Within PBE+D3, diamond-cubic Ge is found to have an elastic constant C33 of 110 GPa, an elastic constant C44 of 59.4 GPa and an elastic constant C66 of 59.4 GPa. In experiments on it, the C44 is 66.8 GPa (single crystal, 293 K, high purity).
monoclinic MoO₂ [P2₁/c] was studied in HSE06 (remark: in its own antiferromagnetic order), where its net moment equals 0.00 μB per atom.